Simulation summary

Within r2SCAN+rVV10, bcc chromium(111) surface (6.5 Å slab) is found to have a density of electronic states g(E) within roughly 0.2 eV on either side of the Fermi level of 1.274 states/eV per atom.
The V_{Zr}^{0} defect in ZrTi3O8 (Cm) (periodic cell with 48 atoms) was studied in PBE, where its max. atomic spin moment ms equals 0.447 Bohr magnetons.
AlZrNi2In (Cmmm) was studied in LDA (remark: doubtful: the average over energy may be far from the value at the Fermi level itself, and can even change the other way), where its density of electronic states g(E) within roughly 0.4 eV on either side of the Fermi level equals 0.597 states/eV per atom.
Within LDA, TiTaNbC3 (I4mm) is found to have a density of electronic states g(E) within roughly 0.4 eV on either side of the Fermi level of 0.317 states/eV per atom.
Within PET-MAD-S 1.6 (machine-learned potential), Ba3SrSi4N8 (Cm) is found to have a bulk elastic modulus of 100 GPa.
rutile magnesium fluoride(110) surface (9.8 Å slab) was studied in LDA, where its theoretical minimum vertical band gap equals 5.684 eV. When bulk MgF2 (P42/mnm) is measured, the band gap is 12.0 eV.
Within PBE, Pb4GeSeTe4(11-20) surface (R3m) (6.6 Å slab) (remark: doubtful: it includes the strain energy of another functional's geometry) is found to have a γ_surf of 0.34 J/m^2.
The V_{O}^{0} defect (next to 1 Al and 2 Ga) in Ga2Al2GeO8 (C2/m) (39-atom supercell, elemental reference states) was studied in r2SCAN, where its ΔEf equals 4.28 eV.